When monoclinic Sr2FeMoO6 in P2_1/c, no. 14 is calculated with r²SCAN+U, the other spins edge below the valence band top is 1.15 eV and the other spins edge above the conduction band bottom is 1.39 eV.
We ran r²SCAN+U on triclinic TiVO4 in P1, no. 1 and found that its other spins edge below the valence band top is 1.46 eV and its other spins edge above the conduction band bottom is 0.48 eV.
We ran r2SCAN on trigonal Yb2TeO6 in P321, no. 150 and found that its other spins edge below the valence band top is 0.44 eV and its other spins edge above the conduction band bottom is 2.80 eV.
We ran r²SCAN+rVV10 on orthorhombic TlAgUS3 in Cmcm, no. 63 and found that its other spins edge below the valence band top is 0.88 eV and its other spins edge above the conduction band bottom is 0.64 eV.
When AgRhF6 in P-1 is calculated with r2SCAN, the other spins edge below the valence band top is 0.33 eV and the other spins edge above the conduction band bottom is 2.14 eV.
When rhombohedral Yb6IrO12 in R-3, no. 148 is calculated with r2SCAN, the other spins edge below the valence band top is 0.37 eV and the other spins edge above the conduction band bottom is 3.15 eV.
We ran r²SCAN+U on ludwigite-type Ni2FeO2(BO3) and found that its other spins edge below the valence band top is 0.08 eV and its other spins edge above the conduction band bottom is 1.49 eV.
We ran r²SCAN+U on SrCeEuNbO6 in P-1 and found that its other spins edge below the valence band top is 3.54 eV and its other spins edge above the conduction band bottom is 0.02 eV.